formula, symmetry, system, observed, functional, remark, specific surface energy [J/m2]
(11-20) C2 Hf1 Si1 surface, #160, 6.6 Å thick film, -, r²SCAN, -, 1.69
(110) sphalerite-type zinc telluride surface, -, 12.7 Å thick film, "surface energy 0.56 J/m² ((110) face, fracture energy, fracture experiments)", DFT-LDA, -, 0.44
(001) C3 Si2 surface, #12, 8.4 Å thick film, -, Tersoff (force field), -, 2.18
Pt3Pd2, C2/m, "(001) surface, 13.1 Å film", -, MACE-MPA-0 (machine-learned potential), -, 1.92
(11-20) Hg1 Pb1 S2 surface, #160, 8.2 Å thick film, -, GGA-PBEsol, -, 0.23
(11-20) Al3 As1 P2 surface, #156, 9.8 Å thick film, -, GGA-PBEsol, -, 0.91
(010) FeB-type zirconium monosilicide surface, -, 5.7 Å thick film, -, GGA-PBE, -, 1.78
(110) ordered Hf0.5Zr0.5C surface, #123, 4.7 Å thick film, -, PW91, doubtful: it includes the strain energy of another functional's geometry, 1.82